Relaxed structures from a DFT study of interstitial H in amorphous In-Sb oxide (In:Sb = 5:1)

They can include metastable forms and reference structures, such as a clean host or a free molecule. Learned potentials proposed many of the starting structures, and made any amorphous part.

A periodic cell (HIn50O100Sb10, charge -1), relaxed in HSE06:
161
Lattice="12.8477 0 0 0 12.8477 0 0 0 12.8477" pbc="T T T"
O 11.786 4.648 0.055
O 5.234 5.574 0.069
In 2.342 12.71 0.05
In 3.824 3.946 0.227
O 8.669 5.875 0.184
O 7.232 0.448 0.351
O 5.623 2.88 0.44
In 10.172 10.186 0.383
In 6.392 11.226 0.536
Sb 0.619 4.011 0.738
O 3.626 8.092 0.663
O 4.622 12.375 0.701
In 9.986 4.272 0.853
O 0.497 12.025 1.041
O 9.979 12.225 1.211
In 11.769 0.567 1.282
O 2.365 3.316 1.494
O 0.004 2.321 1.688
In 8.444 7.349 1.673
O 6.317 7.398 1.658
O 8.94 9.323 1.823
In 6.915 1.851 1.939
O 1.078 8.512 2.021
O 11.665 10.053 1.998
O 2.7 10.701 1.955
O 2.696 0.505 2.123
Sb 0.716 10.421 2.119
O 0.538 5.131 2.306
O 10.494 7.03 2.564
In 3.042 7.876 2.62
O 5.652 10.864 2.58
Sb 4.106 12.113 2.565
O 8.746 1.448 2.794
O 6.309 3.659 2.835
O 9.466 4.12 2.799
O 3.94 5.97 2.807
In 1.738 2.096 2.963
In 5.96 5.694 3.138
O 5.419 0.83 3.234
In 12.799 6.901 3.157
In 9.483 12.369 3.233
O 11.456 0.244 3.427
In 10.326 9.003 3.405
O 7.848 6.497 3.776
O 0.668 11.035 3.918
In 9.904 5.649 4.075
O 1.812 7.022 4.238
O 3.823 8.951 4.197
O 7.918 9.189 4.342
In 5.783 9.576 4.256
In 9.184 2.612 4.428
O 11.568 2.784 4.396
O 3.049 3.09 4.441
O 7.869 12.117 4.425
In 5.238 2.849 4.458
In 2.977 5.254 4.542
O 12.128 8.51 4.488
O 3.864 11.932 4.475
O 1.08 1.096 4.633
O 10.252 10.739 4.593
O 11.916 5.8 4.827
O 5.196 4.885 5.012
Sb 11.952 1.049 5.134
O 7.167 2.261 5.203
In 6.114 12.804 5.195
In 1.981 11.872 5.327
O 9.819 7.412 5.371
Sb 7.928 7.658 5.546
In 12.142 10.365 5.517
O 5.997 7.792 5.564
O 9.648 4.224 5.701
In 2.622 8.312 5.833
O 10.13 1.036 5.869
In 8.522 10.855 5.908
In 11.917 4.068 6.006
O 6.199 10.779 5.957
O 1.223 4.427 6.104
O 4.892 1.335 6.187
In 1.931 2.463 6.225
O 12.536 12.328 6.203
In 11.782 7.306 6.299
O 1.394 10.058 6.313
O 3.391 6.3 6.361
O 7.723 6.15 6.742
O 12.658 2.071 6.75
In 5.501 6.03 6.818
O 2.305 0.353 6.945
O 8.191 8.993 7.014
In 6.902 2.351 7.247
O 0.876 7.503 7.213
O 11.499 9.177 7.245
O 7.583 0.326 7.342
O 3.838 8.972 7.448
O 9.764 11.385 7.54
O 11.222 5.38 7.616
In 1.805 5.678 7.649
In 9.05 4.858 7.657
In 6.011 9.596 7.688
O 6.071 4.231 7.777
Sb 3.985 0.909 7.926
O 3.138 2.686 7.927
In 9.653 0.598 7.999
In 0.36 0.321 8.144
O 8.782 2.779 8.192
O 4.814 12 8.165
In 0.717 9.38 8.303
O 5.713 7.462 8.447
In 9.778 9.596 8.538
O 5.546 1.692 8.828
O 3.28 6.246 9.036
O 7.389 10.583 9.043
O 0.679 11.334 9.016
Sb 4.008 8.058 9.2
In 6.819 12.594 9.203
O 11.388 0.514 9.334
O 0.634 2.026 9.385
O 0.874 5.031 9.4
O 3.051 0.474 9.58
In 5.373 3.875 9.641
In 11.69 4.917 9.64
O 2.307 8.91 9.719
O 5.026 9.646 9.748
O 9.097 5.06 9.785
O 12.004 9.203 9.859
O 8.936 8.534 10.028
O 8.607 0.681 10.136
In 3.938 11.436 10.104
O 10.971 3.105 10.256
In 8.802 2.871 10.371
In 2.356 2.285 10.469
H 6.348 5.217 10.598
O 11.221 6.61 10.645
Sb 12.178 1.692 10.839
O 3.627 3.943 10.776
In 2.264 5.753 10.801
In 7.159 9.49 10.822
O 6.67 2.744 10.86
In 12.599 11.244 10.873
O 5.697 12.288 10.948
In 9.08 6.769 11.079
O 4.044 7.473 11.151
Sb 12.15 8.12 11.434
O 0.534 0.249 11.469
O 10.67 11.293 11.539
O 1.011 7.295 11.592
O 7.003 7.473 11.616
O 2.695 11.023 11.684
O 0.642 2.89 11.834
In 5.525 1.207 12.005
In 2.387 8.965 11.984
In 9.139 12.75 12.05
O 3.388 1.533 12.127
O 10.92 1.284 12.289
In 6.915 4.397 12.328
O 0.295 9.668 12.251
O 8.113 10.807 12.263
O 8.671 3.244 12.495
O 10.594 8.242 12.506
O 5.682 9.489 12.466
O 2.034 5.074 12.686
Sb 5.375 7.561 12.741

A periodic cell (HIn50O100Sb10, charge -1), relaxed in r2SCAN:
161
Lattice="12.8477 0 0 0 12.8477 0 0 0 12.8477" pbc="T T T"
In 3.907 3.805 0.005
O 5.344 5.466 0.117
O 8.909 5.641 0.105
O 5.732 2.688 0.228
In 10.093 10.303 0.311
O 7.205 0.24 0.443
O 11.945 4.769 0.501
O 4.673 11.993 0.574
O 3.686 8.057 0.712
In 6.694 10.922 0.738
Sb 0.807 3.984 0.907
In 10.113 4.016 0.878
In 8.553 7.513 1.044
O 0.342 12.024 1.075
O 9.939 12.295 1.209
In 11.727 0.641 1.394
O 2.591 3.166 1.457
O 8.556 9.576 1.624
O 6.439 7.36 1.68
O 2.512 10.303 1.702
In 7.094 1.863 1.834
O 0.204 2.236 1.767
O 2.694 0.306 1.91
Sb 0.397 10.259 1.921
O 0.867 8.332 1.995
O 11.34 10.03 2.059
Sb 3.836 11.633 2.251
O 6.47 3.837 2.515
O 10.013 7.167 2.535
O 0.929 5.024 2.587
In 2.908 7.875 2.649
O 5.579 10.74 2.623
O 8.909 1.488 2.75
O 9.518 4.116 2.832
O 3.929 6.065 2.872
In 1.993 1.944 2.966
O 5.52 1.116 3.116
In 5.965 5.78 3.125
In 12.803 6.83 3.199
In 9.447 12.362 3.247
In 9.906 9.037 3.445
O 11.46 0.152 3.47
O 0.636 10.845 3.758
In 9.674 5.739 4.066
O 3.725 9.018 4.203
O 3.703 11.969 4.16
In 5.404 2.903 4.254
O 1.752 7.076 4.317
O 7.825 8.97 4.253
In 5.749 9.394 4.263
In 9.268 2.654 4.434
O 11.588 2.738 4.36
O 3.16 2.965 4.42
O 7.611 6.231 4.352
O 11.867 8.491 4.424
O 7.755 12.203 4.363
In 2.827 5.19 4.475
O 1.111 0.998 4.578
O 10.062 10.775 4.649
O 11.75 5.806 4.651
In 5.769 12.625 4.72
O 5.105 4.829 4.941
Sb 11.983 1.013 5.14
O 7.282 2.528 5.184
In 1.872 11.822 5.217
In 12.035 10.339 5.392
O 9.698 7.341 5.593
Sb 7.815 7.681 5.746
O 9.725 4.269 5.796
O 5.857 7.883 5.822
O 6.041 10.825 5.809
O 10.141 1.02 5.864
In 11.989 4.105 5.867
In 2.649 8.278 5.928
O 1.307 4.362 5.97
In 8.425 11.27 6.089
O 4.992 1.123 6.154
In 2.031 2.404 6.2
In 11.718 7.314 6.249
O 12.555 12.252 6.171
O 1.406 10.07 6.279
O 3.28 6.201 6.414
O 12.736 2.01 6.738
In 5.403 5.854 6.741
O 2.347 0.271 6.867
O 8.084 9.26 6.957
In 6.869 2.06 7.146
O 0.851 7.649 7.104
O 7.517 6.422 7.186
O 11.426 9.197 7.273
O 7.733 0.13 7.379
O 12.01 5.513 7.432
In 8.571 4.667 7.488
O 3.944 8.778 7.61
O 9.951 11.472 7.587
O 6.407 4.063 7.699
In 1.564 5.727 7.653
In 5.879 9.867 7.653
Sb 4.042 0.684 7.87
O 3.263 2.553 7.927
In 9.752 0.684 8.034
In 0.385 0.324 8.189
In 0.522 9.427 8.205
O 4.659 11.657 8.21
O 8.761 2.633 8.256
In 9.614 9.662 8.49
O 5.644 1.36 8.766
O 4.991 6.128 8.783
O 7.523 10.664 9.081
O 0.73 11.309 9.054
O 9.617 5.24 9.186
O 2.404 6.986 9.218
Sb 4.127 7.834 9.348
O 11.388 0.662 9.384
O 0.649 2.074 9.394
O 5.836 8.724 9.419
In 6.909 12.594 9.371
O 2.982 0.427 9.503
O 0.94 4.811 9.468
In 11.708 5.006 9.45
In 5.59 4.311 9.669
O 9.022 8.408 9.983
In 2.518 2.463 10.134
O 12.271 9.185 10.102
O 3.167 9.358 10.237
In 3.675 11.383 10.163
O 8.467 0.886 10.344
In 8.821 3.022 10.392
O 10.963 3.287 10.427
H 5.908 2.788 10.578
O 3.62 4.159 10.679
O 7.505 4.724 10.697
In 8.975 6.46 10.786
In 7.294 9.406 10.801
Sb 12.202 1.855 10.897
In 2.148 5.786 10.904
O 11.304 6.507 10.856
O 5.533 12.126 10.881
In 12.724 11.202 11.005
O 4.262 7.101 11.204
O 0.42 0.321 11.443
O 10.742 11.43 11.535
Sb 12.14 8.047 11.65
O 1.111 7.457 11.783
O 2.278 11.244 11.758
O 0.704 2.945 11.925
O 7.313 7.458 11.937
O 3.364 1.626 11.983
In 9.168 0.07 12.13
O 8.173 10.862 12.082
In 5.347 0.823 12.217
In 2.437 9.166 12.262
O 10.96 1.473 12.419
O 5.72 9.399 12.415
O 10.511 8.292 12.629
O 8.628 2.909 12.685
O 0.188 9.693 12.654
In 2.004 0.21 12.779
In 7.112 4.392 12.796
O 2.133 5.11 12.823
Sb 5.423 7.47 12.785

A periodic cell (HIn50O100Sb10, charge -1), relaxed in HSE06:
161
Lattice="12.8477 0 0 0 12.8477 0 0 0 12.8477" pbc="T T T"
O 5.348 5.454 0.088
O 8.88 5.662 0.095
O 5.729 2.696 0.231
In 10.098 10.294 0.329
O 11.913 4.689 0.419
O 7.2 0.25 0.474
O 4.692 11.997 0.6
O 3.689 8.052 0.707
In 6.679 10.928 0.744
Sb 0.777 3.966 0.879
In 10.075 4.075 0.903
In 8.52 7.509 1.05
O 0.351 12.021 1.083
O 9.941 12.299 1.229
In 11.737 0.633 1.377
O 2.568 3.183 1.445
O 8.568 9.557 1.618
O 6.426 7.322 1.663
O 2.519 10.323 1.714
O 0.203 2.23 1.763
O 2.711 0.314 1.898
In 7.057 1.868 1.864
Sb 0.415 10.258 1.912
O 0.894 8.347 2.027
O 11.367 10.018 2.046
Sb 3.834 11.637 2.257
O 0.854 5.043 2.513
O 9.964 7.171 2.539
O 6.427 3.805 2.581
O 5.564 10.732 2.63
In 2.929 7.856 2.652
O 8.861 1.505 2.79
In 2.002 1.952 2.95
O 9.519 4.13 2.856
O 3.942 6.055 2.905
In 5.968 5.756 3.136
O 5.513 1.113 3.157
In 12.836 6.835 3.217
In 9.441 12.399 3.26
In 9.899 9.04 3.425
O 11.446 0.195 3.464
O 0.629 10.858 3.742
In 9.672 5.753 4.077
O 3.732 8.987 4.21
O 3.693 11.954 4.156
In 5.409 2.895 4.301
O 7.608 6.244 4.338
O 1.776 7.048 4.323
O 7.814 8.973 4.255
In 5.741 9.402 4.281
O 11.594 2.754 4.386
O 3.155 2.971 4.425
O 11.86 8.491 4.421
O 7.754 12.198 4.379
In 9.262 2.671 4.454
In 2.881 5.196 4.536
O 1.114 1.009 4.562
O 11.748 5.827 4.648
O 10.058 10.777 4.619
In 5.766 12.615 4.732
O 5.105 4.825 4.981
Sb 11.997 1.027 5.131
O 7.286 2.536 5.227
In 1.86 11.829 5.208
In 12.028 10.348 5.349
O 9.687 7.348 5.591
Sb 7.81 7.681 5.732
O 9.725 4.279 5.805
O 5.864 7.875 5.814
O 6.032 10.822 5.819
O 10.166 1.035 5.863
In 12.003 4.133 5.856
In 2.651 8.283 5.938
O 1.321 4.363 5.99
In 8.423 11.263 6.084
O 12.549 12.254 6.137
O 5.001 1.101 6.168
In 2.035 2.4 6.198
In 11.707 7.327 6.246
O 1.405 10.074 6.26
O 3.283 6.216 6.442
O 12.761 1.993 6.729
In 5.417 5.871 6.756
O 2.355 0.26 6.858
O 8.071 9.259 6.945
O 0.845 7.67 7.112
In 6.873 2.058 7.175
O 7.525 6.412 7.155
O 11.407 9.204 7.254
O 7.748 0.139 7.398
O 12.01 5.528 7.417
In 8.573 4.663 7.498
O 3.96 8.767 7.616
O 9.924 11.463 7.581
O 6.418 4.064 7.711
In 1.55 5.751 7.653
In 5.873 9.881 7.669
Sb 4.043 0.668 7.868
O 3.262 2.519 7.918
In 9.765 0.686 8
In 0.383 0.333 8.178
In 0.482 9.462 8.169
O 4.653 11.651 8.216
O 8.771 2.629 8.275
In 9.58 9.656 8.47
O 5.641 1.342 8.764
O 5.021 6.143 8.791
O 0.677 11.321 9.037
O 7.507 10.67 9.091
O 9.632 5.286 9.158
O 2.439 6.964 9.224
O 11.387 0.677 9.357
O 0.669 2.049 9.409
O 0.911 4.841 9.449
In 11.695 5.021 9.442
Sb 4.139 7.837 9.355
O 5.835 8.736 9.426
In 6.926 12.605 9.385
O 2.998 0.407 9.498
In 5.594 4.325 9.661
O 9.015 8.422 9.98
In 2.54 2.423 10.136
O 12.298 9.191 10.102
O 3.196 9.358 10.244
In 3.709 11.382 10.181
O 8.447 0.886 10.393
In 8.854 2.995 10.405
O 10.982 3.273 10.394
H 5.889 2.831 10.592
O 3.6 4.14 10.666
O 7.545 4.712 10.657
In 8.98 6.472 10.769
O 11.307 6.532 10.838
In 7.293 9.408 10.81
Sb 12.206 1.84 10.888
In 2.129 5.767 10.886
O 5.543 12.153 10.888
In 12.702 11.197 10.996
O 4.283 7.109 11.204
O 0.415 0.297 11.436
Sb 12.155 8.056 11.634
O 10.738 11.409 11.558
O 1.109 7.453 11.772
O 2.324 11.237 11.766
O 0.697 2.9 11.928
O 7.303 7.454 11.924
O 3.367 1.603 11.989
In 9.167 0.046 12.147
O 8.161 10.861 12.105
In 5.348 0.82 12.246
In 2.442 9.155 12.247
O 10.964 1.424 12.384
O 5.74 9.386 12.438
O 10.556 8.303 12.629
O 0.227 9.69 12.649
O 8.645 2.947 12.676
In 7.104 4.383 12.714
In 2.002 0.189 12.77
In 3.891 3.802 12.841
O 2.101 5.076 12.785
Sb 5.425 7.462 12.778

A periodic cell (HIn50O100Sb10, charge -1), relaxed in r2SCAN:
161
Lattice="12.8477 0 0 0 12.8477 0 0 0 12.8477" pbc="T T T"
O 2.163 5.138 0.069
Sb 5.459 7.702 0.142
O 7.057 0.511 0.287
In 6.252 11.354 0.317
O 5.511 2.976 0.353
O 11.884 4.712 0.391
In 10.08 10.283 0.423
O 5.602 5.738 0.536
O 4.365 12.424 0.55
O 3.557 7.962 0.654
In 10.112 3.816 0.829
Sb 0.744 3.935 0.808
In 3.98 4.379 0.982
In 9.105 7.352 0.964
O 0.328 11.922 1.025
O 9.872 12.294 1.224
In 11.745 0.533 1.317
O 2.508 2.948 1.271
O 0.06 2.256 1.715
O 2.533 10.354 1.662
O 8.835 9.203 1.751
In 6.884 1.907 1.872
O 2.403 0.318 2.015
O 0.901 8.309 2.025
Sb 0.45 10.236 1.963
O 5.892 7.816 2.144
O 11.409 9.985 2.085
Sb 3.734 11.796 2.272
O 5.484 10.91 2.411
O 0.86 4.904 2.53
O 10.506 6.999 2.57
In 2.914 7.737 2.619
O 8.728 1.516 2.736
O 6.252 3.832 2.659
O 3.806 5.708 2.694
O 9.436 4.117 2.766
In 1.804 2.053 2.986
In 5.952 5.854 3.14
In 12.73 6.758 3.145
O 5.387 1.102 3.203
In 9.379 12.409 3.252
O 11.396 0.208 3.427
In 10.033 8.938 3.504
O 0.63 10.868 3.785
In 5.809 9.308 3.868
In 9.761 5.676 4.081
O 3.77 8.844 4.146
O 7.706 6.324 4.198
O 3.625 11.956 4.193
O 1.755 6.965 4.275
O 7.902 9.071 4.297
In 9.189 2.65 4.419
O 11.524 2.788 4.371
In 5.314 2.911 4.361
O 7.711 12.234 4.397
O 3.103 2.968 4.45
O 11.973 8.485 4.497
O 1.019 1.074 4.614
In 2.792 5.142 4.588
O 10.084 10.777 4.6
O 11.82 5.769 4.762
In 5.692 12.575 4.784
O 5.074 4.925 4.931
Sb 11.884 1.043 5.121
O 7.202 2.558 5.241
In 1.804 11.871 5.231
In 12.007 10.343 5.433
O 9.747 7.408 5.516
O 5.904 10.675 5.568
Sb 7.85 7.711 5.695
O 10.045 1.017 5.821
O 9.696 4.262 5.792
O 5.89 7.878 5.763
In 2.643 8.269 5.894
In 11.98 4.067 5.967
In 8.45 11.19 6.019
O 1.321 4.321 6.088
O 12.486 12.272 6.138
O 4.884 1.025 6.306
In 1.987 2.356 6.282
In 11.776 7.293 6.294
O 1.415 10.08 6.293
O 3.281 6.198 6.446
In 5.429 5.904 6.724
O 12.605 2.025 6.766
O 2.186 0.286 6.911
O 8.031 9.265 7.018
O 7.58 6.37 7.068
In 6.828 1.966 7.164
O 0.908 7.641 7.155
O 11.445 9.159 7.316
O 7.684 12.838 7.348
In 5.788 9.683 7.383
In 8.539 4.591 7.495
O 12.089 5.492 7.537
O 10.013 11.43 7.487
O 3.901 8.744 7.626
O 6.359 4.038 7.743
In 1.629 5.737 7.748
In 0.233 0.268 8.123
Sb 3.944 0.596 8.059
In 9.661 0.565 8.104
O 3.183 2.501 8.079
O 8.696 2.552 8.221
In 0.563 9.451 8.213
O 5.074 11.457 8.365
In 9.656 9.663 8.55
O 5.161 6.314 8.732
O 5.711 1.256 8.806
O 0.743 11.337 9.085
O 9.657 5.074 9.18
O 2.559 6.958 9.283
In 6.901 12.35 9.324
O 11.354 0.55 9.424
O 0.673 1.881 9.441
Sb 4.248 7.909 9.418
O 5.924 8.899 9.4
In 11.8 4.886 9.514
O 8.069 10.707 9.495
O 1.11 4.726 9.578
In 5.601 4.516 9.684
H 6.105 2.073 9.802
O 9.037 8.268 9.994
O 12.28 9.194 10.068
O 8.552 0.749 10.233
In 2.351 2.84 10.151
In 3.832 11.374 10.194
O 3.232 9.362 10.289
In 8.688 2.928 10.357
O 10.945 3.183 10.374
O 6.378 2.646 10.62
O 3.796 4.252 10.672
O 7.434 4.974 10.659
In 9.093 6.372 10.719
O 11.4 6.481 10.792
Sb 12.156 1.768 10.897
In 7.407 9.341 10.912
In 2.421 5.856 11.022
In 12.733 11.206 11.05
O 5.614 12.178 11.052
O 3.294 1.321 11.346
O 4.532 7.083 11.256
Sb 12.243 8.027 11.587
O 10.737 11.37 11.618
O 0.323 0.314 11.654
O 1.201 7.447 11.737
O 2.292 11.297 11.654
O 0.688 2.969 11.84
In 5.307 1.282 11.963
In 9.123 12.836 12.088
O 7.352 7.645 12.324
In 2.432 9.252 12.287
O 5.505 9.551 12.341
O 8.108 10.84 12.349
O 10.879 1.508 12.449
O 8.546 2.95 12.561
O 10.63 8.288 12.577
O 0.249 9.644 12.607
In 2.134 0.257 12.742
In 7.069 4.441 12.658
O 9.015 5.566 12.835

A periodic cell (HIn50O100Sb10, charge -1), relaxed in HSE06:
161
Lattice="12.8477 0 0 0 12.8477 0 0 0 12.8477" pbc="T T T"
O 2.146 5.1 0.012
O 8.954 5.643 0.018
Sb 5.388 7.754 0.132
O 11.894 4.593 0.221
O 7.129 0.582 0.33
O 5.527 3.023 0.342
In 6.29 11.391 0.401
In 10.122 10.306 0.487
O 5.595 5.792 0.574
O 3.476 8.011 0.613
O 4.502 12.525 0.649
Sb 0.741 3.912 0.801
In 10.089 3.97 0.839
In 3.974 4.435 0.959
In 9.071 7.422 0.969
O 0.321 11.86 1.026
In 11.791 0.53 1.349
O 9.907 12.314 1.268
O 2.508 3.066 1.385
O 0.083 2.261 1.746
O 8.873 9.243 1.805
O 2.539 10.404 1.842
O 2.412 0.341 1.899
In 6.861 1.927 1.928
O 0.916 8.396 1.979
O 5.754 7.881 2.145
O 11.465 9.968 2.1
Sb 0.493 10.299 2.105
Sb 3.748 11.856 2.29
O 0.741 5 2.423
O 10.499 7.006 2.549
O 5.474 10.944 2.475
In 2.934 7.788 2.61
O 6.249 3.846 2.68
O 3.784 5.737 2.689
O 8.69 1.522 2.803
O 9.454 4.123 2.776
In 1.849 2.004 2.985
In 5.929 5.885 3.097
In 12.719 6.81 3.123
O 5.399 1.141 3.269
In 9.376 12.438 3.288
O 11.398 0.225 3.449
In 10.045 8.934 3.527
In 5.767 9.336 3.911
O 0.589 10.938 3.888
In 9.746 5.696 4.065
O 7.7 6.387 4.112
O 1.753 6.973 4.235
O 3.745 8.848 4.183
O 3.598 12.07 4.194
O 7.856 9.123 4.322
In 9.2 2.66 4.446
O 11.503 2.784 4.396
In 5.335 2.952 4.395
O 7.703 12.215 4.429
O 3.105 2.99 4.474
O 11.997 8.508 4.478
O 1.027 1.081 4.613
In 2.801 5.161 4.579
O 10.07 10.778 4.595
O 11.806 5.786 4.746
In 5.689 12.585 4.82
O 5.082 4.962 4.914
Sb 11.913 1.052 5.133
O 7.214 2.596 5.285
In 1.833 11.862 5.305
O 9.729 7.466 5.441
In 11.955 10.365 5.459
O 5.835 10.687 5.619
Sb 7.829 7.719 5.659
O 5.888 7.856 5.742
O 10.082 1.003 5.835
O 9.679 4.288 5.779
In 2.647 8.245 5.907
In 11.965 4.08 5.954
In 8.434 11.146 6.024
O 1.292 4.329 6.082
O 12.485 12.277 6.153
In 1.997 2.365 6.29
In 11.765 7.284 6.255
O 1.456 10.047 6.314
O 4.93 1.002 6.37
O 3.271 6.183 6.433
In 5.437 5.919 6.704
O 12.62 2.034 6.759
O 2.175 0.304 6.923
O 7.622 6.335 6.987
O 7.984 9.239 7.034
In 6.85 1.932 7.181
O 0.887 7.594 7.161
O 11.424 9.143 7.224
In 5.783 9.713 7.442
O 7.719 12.808 7.36
In 8.516 4.542 7.486
O 11.954 5.478 7.541
O 9.999 11.368 7.484
O 3.955 8.687 7.622
In 1.604 5.689 7.724
O 6.376 4.039 7.752
In 0.304 0.246 8.107
In 9.723 0.522 8.057
Sb 3.986 0.616 8.133
O 3.206 2.541 8.052
O 8.741 2.487 8.173
In 0.521 9.413 8.163
O 5.138 11.443 8.508
In 9.657 9.62 8.569
O 5.271 6.382 8.703
O 5.779 1.279 8.862
O 0.657 11.258 9.046
O 2.621 6.796 9.229
O 9.499 4.856 9.323
In 6.986 12.377 9.344
O 11.429 0.451 9.416
O 0.748 1.815 9.446
Sb 4.225 7.846 9.411
O 1.034 4.693 9.545
In 11.744 4.851 9.517
O 8.086 10.682 9.524
O 5.777 9.04 9.557
In 5.601 4.553 9.667
H 6.229 2.139 9.824
O 11.967 9.134 9.861
O 8.946 8.219 9.963
In 2.414 2.791 10.126
O 8.627 0.73 10.25
O 3.066 9.223 10.19
In 8.838 2.869 10.315
O 11.064 3.069 10.307
In 4.289 10.922 10.426
O 6.508 2.726 10.619
O 3.782 4.267 10.598
In 8.995 6.348 10.717
O 11.258 6.465 10.731
O 7.203 5.269 10.753
In 12.453 11.213 10.844
Sb 12.258 1.682 10.902
In 2.306 5.788 10.971
In 7.443 9.368 10.97
O 5.789 12.214 11.128
O 4.506 7.099 11.263
O 3.388 1.364 11.371
Sb 12.104 8.054 11.436
O 0.422 0.154 11.551
O 1.026 7.374 11.598
O 10.589 11.331 11.603
O 2.71 11.169 11.784
O 0.771 2.837 11.876
In 5.392 1.317 11.955
In 9.116 0 12.138
In 2.262 9.16 12.182
O 5.439 9.633 12.321
O 0.168 9.665 12.266
O 10.982 1.364 12.393
O 7.294 7.771 12.426
O 8.102 10.842 12.44
O 8.648 3.063 12.462
O 10.584 8.315 12.548
In 2.235 0.139 12.609
In 7.045 4.45 12.617

A periodic cell (In50O100Sb10), relaxed in r2SCAN:
160
Lattice="12.8477 0 0 0 12.8477 0 0 0 12.8477" pbc="T T T"
O 8.991 5.643 0.022
O 2.271 5.066 0.083
O 7.139 0.591 0.195
Sb 5.431 7.745 0.152
O 5.55 2.96 0.272
O 11.986 4.665 0.34
In 6.294 11.445 0.344
In 10.109 10.287 0.469
O 5.658 5.788 0.572
O 4.428 12.422 0.604
O 3.524 7.945 0.662
Sb 0.835 3.908 0.86
In 10.142 3.986 0.859
In 9.041 7.412 1.02
O 0.318 11.825 1.018
In 4.105 4.357 1.078
O 9.945 12.301 1.267
In 11.846 0.524 1.36
O 2.599 2.961 1.379
In 6.869 1.944 1.809
O 0.137 2.251 1.791
O 8.854 9.261 1.833
O 2.554 10.295 1.8
O 2.381 0.27 1.946
O 0.916 8.309 2.024
O 11.434 9.94 2.122
Sb 0.47 10.231 2.062
O 5.821 7.892 2.178
Sb 3.73 11.775 2.283
O 0.888 4.935 2.547
O 5.529 10.992 2.532
O 6.106 3.85 2.607
O 10.516 6.998 2.579
O 3.81 5.754 2.732
In 2.946 7.78 2.655
O 8.681 1.503 2.765
O 9.461 4.116 2.805
In 1.901 1.969 3.025
In 5.958 5.893 3.115
O 5.417 1.155 3.187
In 12.747 6.765 3.165
In 9.424 12.416 3.28
O 11.451 0.197 3.464
In 10.075 8.94 3.549
In 5.806 9.326 3.912
O 0.628 10.883 3.865
In 9.775 5.689 4.098
O 7.72 6.384 4.156
O 3.772 8.886 4.213
O 3.629 12.042 4.203
O 1.772 6.975 4.299
In 9.215 2.637 4.428
O 11.567 2.758 4.418
In 5.365 2.927 4.394
O 7.885 9.141 4.361
O 7.767 12.226 4.436
O 3.13 2.956 4.523
O 12.021 8.483 4.527
In 2.805 5.136 4.587
O 10.115 10.777 4.648
O 1.102 1.02 4.684
In 5.756 12.562 4.662
O 11.838 5.769 4.79
O 5.116 4.947 4.929
Sb 11.944 1.014 5.159
O 7.253 2.602 5.284
In 1.87 11.797 5.303
O 9.766 7.454 5.488
In 12.014 10.329 5.513
Sb 7.867 7.72 5.696
O 5.909 10.749 5.693
O 10.103 0.983 5.849
O 9.72 4.266 5.799
O 5.904 7.9 5.805
In 2.624 8.229 5.915
In 11.971 4.062 5.994
In 8.44 11.147 6.047
O 1.306 4.304 6.127
O 5.026 1.066 6.215
O 12.562 12.254 6.202
In 1.967 2.336 6.303
In 11.787 7.286 6.318
O 1.423 10.034 6.349
O 3.288 6.155 6.466
In 5.445 5.909 6.72
O 12.664 1.985 6.811
O 2.343 0.212 7.019
O 7.637 6.353 7.039
O 8.017 9.232 7.068
In 6.899 2.005 7.229
O 0.907 7.589 7.205
O 11.463 9.148 7.34
O 7.679 0.009 7.401
In 5.788 9.618 7.385
In 8.582 4.583 7.513
O 10.009 11.408 7.503
O 11.986 5.466 7.587
O 3.892 8.739 7.615
O 6.395 4.065 7.722
In 1.617 5.679 7.766
Sb 4.103 0.653 7.873
In 9.752 0.561 8.068
O 3.224 2.395 8.086
In 0.286 0.203 8.178
O 8.795 2.515 8.169
In 0.607 9.396 8.284
O 4.432 11.699 8.454
In 9.681 9.664 8.591
O 5.301 6.477 8.707
O 5.639 1.274 8.896
O 0.735 11.277 9.14
O 2.599 6.809 9.264
O 11.426 0.492 9.449
O 9.517 4.881 9.377
Sb 4.178 7.898 9.409
O 7.951 10.685 9.406
In 7.035 12.48 9.394
O 0.783 1.81 9.457
O 5.641 9.273 9.517
O 1.096 4.666 9.601
In 11.793 4.853 9.568
In 5.701 4.592 9.66
O 8.98 8.309 9.999
O 12.176 9.139 10.032
O 8.671 0.731 10.247
In 2.411 2.829 10.188
O 2.965 9.236 10.207
In 8.867 2.884 10.336
O 11.086 3.096 10.37
In 4.132 10.984 10.469
O 3.853 4.26 10.557
O 6.715 2.965 10.658
O 7.151 5.585 10.763
In 9.049 6.421 10.758
O 11.301 6.466 10.769
Sb 12.283 1.689 10.927
In 7.402 9.414 10.947
In 2.435 5.8 11.048
O 5.748 12.191 11.044
In 12.671 11.167 11.056
O 3.467 1.268 11.186
O 4.49 7.152 11.258
O 0.482 0.215 11.633
In 5.538 1.468 11.605
Sb 12.174 7.996 11.572
O 10.693 11.33 11.61
O 1.103 7.322 11.728
O 2.51 11.184 11.775
O 0.828 2.858 11.902
In 9.193 0.03 12.155
In 2.322 9.13 12.287
O 5.401 9.651 12.329
O 11.008 1.391 12.432
O 7.329 7.851 12.446
O 8.124 10.872 12.383
O 8.707 3.033 12.535
In 7.067 4.418 12.471
O 0.213 9.591 12.528
In 2.346 0.23 12.64
O 10.574 8.282 12.578
